Task: estimate the r²SCAN molecular dynamics result for the recoil ejection of MoF from the surface of initially clean Mo(100) with 2.5 F atoms added per nm² (kick along the outward normal to the group MoF as a whole with ligands that it shared with its neighbours, which has 9 Mo-Mo and 1 F-Mo bonds to the surface and whose Mo lies 1.67 Å below the highest atom, 0.79 nm² cell at 0 K, one trajectory after a recoil of 7.908 eV).
Answer: magnetization integrated over the atomic spheres of the MoF at 15.34 fs 0.00 μ_B, magnetization integrated over the atomic spheres of the MoF at 31.86 fs 2.48 μ_B, magnetization integrated over the atomic spheres of the MoF at 50.37 fs 3.11 μ_B, magnetization integrated over the atomic spheres of the MoF at 73.57 fs 3.62 μ_B, magnetization integrated over the atomic spheres of the MoF at 96.45 fs 3.67 μ_B and magnetization integrated over the atomic spheres of the MoF at 128.17 fs 3.90 μ_B